Computed values

r²SCAN+D4 run on LuAgOSe in P4/nmm finished: computed energy gap = 1.4 eV
r2SCAN meta-GGA run on Sr3Cr2W2O12 in R-3m finished: computed energy gap = 1.0 eV
HSE06 hybrid DFT run on RbKPd in F-43m finished: computed energy gap = 0.9 eV
r²SCANh run on ordered Rb0.5K0.5NbO3 in Cm finished: computed energy gap = 3.7 eV
r2SCAN meta-GGA run on ZrPdB in F-43m finished: computed energy gap = 0.0 eV
HSEsol run on Mg2PoTe in I-42d finished: computed energy gap = 2.5 eV
DFT (PBE) run on Lu2Rh5B2 in Pbam finished: computed energy gap = 0.0 eV
r2SCAN meta-GGA run on barium oxide in P4/nmm finished: computed energy gap = 2.4 eV [measured: BaO (rocksalt, Fm-3m): band gap 4.0 eV]
r²SCANh run on LiAlP2 in P-42_1m finished: computed energy gap = 1.9 eV
an optimally tuned hybrid with spin-orbit coupling run on TlSe-type TlInS2 in I4/mcm finished: computed energy gap = 1.4 eV [measured: TlInS2 (C2/c): band gap 2.2 eV (indirect)]
HSE06 hybrid DFT run on CsAg in Fm-3m finished: computed energy gap = 1.4 eV
DFT (PBE) run on Rb2CuSb in Cmcm finished: computed energy gap = 1.0 eV
HSE06 hybrid DFT run on Tl2AgTaS4 in Cm finished: computed energy gap = 2.3 eV
r2SCAN meta-GGA run on AcMnSi in P4/nmm finished: computed energy gap = 0.0 eV
HSE06 hybrid DFT run on Ba2MgF6 in P6_3mc finished: computed energy gap = 9.2 eV
HSE06 hybrid DFT run on Rb2NaVO4 in P21/m finished: computed energy gap = 5.6 eV